Computed values

a mean-field microkinetic model on optB88-vdW//rev-vdW-DF2 (worse than guessing on published processes) predicts that the thermal (non-plasma) ALD of Ni on Ni(111), a NiCp2 half-cycle followed by an O2 half-cycle (doses: 10 Pa for 2 s then 100 Pa for 10 s, with 5 s purges) (remark: this model missed its lab check; the growth of metal is probably false, as such processes give oxides; the model has no sink for the precursor's carbon, so any that stays limits growth; saturation is unsure, as dense layers rebuild the surface; self-limited growth) has a net growth per cycle (GPC) of Ni at 300 °C of 2.0 atoms/nm² and a net growth per cycle (GPC) of Ni at 400 °C of 2.5 atoms/nm².
a mean-field microkinetic model on RPBE//rev-vdW-DF2 (worse than guessing on published processes) predicts that thermal ALD of NiSi on Ni/Si-terminated NiSi(111) from Ni(dmap)2, then SiCl4, then H2 (doses: 10 Pa for 2 s then 100 Pa for 10 s then 100 Pa for 10 s, with 5 s purges, dmap: 1-dimethylamino-2-propoxide) (remark: this model missed its lab check; the precursor already loosens a ligand as it lands; the model has no sink for the precursor's carbon, so any that stays limits growth; saturation is unsure, as dense layers rebuild the surface; self-limited growth, off the film's composition) has a net growth per cycle (GPC) of Ni at 400 °C of 3.1 atoms/nm².
a mean-field microkinetic model on r2SCAN+rVV10//rev-vdW-DF2 (worse than guessing on published processes) predicts that thermal ALD of NiSi2 on Si-terminated NiSi2(111) from Ni(EtCp)2, then SiH4, then H2 (doses: 10 Pa for 2 s then 100 Pa for 10 s then 100 Pa for 10 s, with 5 s purges) (remark: this model missed its lab check; growth from the precursor alone may be false; the model has no sink for the precursor's carbon, so any that stays limits growth; saturation is unsure, as dense layers rebuild the surface; no growth of NiSi2; that may be false, as this functional puts deposition too far uphill) has a net growth per cycle (GPC) of Ni at 100 °C of 0.00 atoms/nm² and a net growth per cycle (GPC) of Si at 100 °C of 0.00 atoms/nm².
a mean-field microkinetic model on rev-vdW-DF2 (worse than guessing on published processes) predicts that thermal ALD of Ni2Si on Ni-terminated δ-Ni2Si(100) (axes b < a < c) from Ni(CH2CHCH2)2, then SiH3Cl (doses: 10 Pa for 2 s then 100 Pa for 10 s, with 5 s purges) (remark: this model missed its lab check; growth from the precursor alone may be false; the precursor already loosens a ligand as it lands; the model has no sink for the precursor's carbon, so any that stays limits growth; saturation is unsure, as dense layers rebuild the surface; unlimited, CVD-like growth from an endless supply of gas, off the film's composition, with solid C favoured; the precursor alone deposits more if its residues can form a compound) has a net growth per cycle (GPC) of Ni at 200 °C of 4.8 atoms/nm² and a net growth per cycle (GPC) of Si at 200 °C of 4.8 atoms/nm².